{"compound": "monoclinic Cl3 F1 H2 Na2", "space_group": "Pm", "method": "PET-MAD-S 1.6+D3(BJ) (machine-learned potential)", "E_mix (ref. NaHF2 and NaHCl2, both Pnnm) [meV/atom]": 22.58}